Formula; Method; Remark; Reaction enthalpy at 298 K [kJ/mol]
the gas-phase reaction SiH(NMe2)3 + NH3 → SiH(NH2)(NMe2)2 + HNMe2; r2SCAN-D4//PBE0-D3(BJ); not checked against measurements; 4.2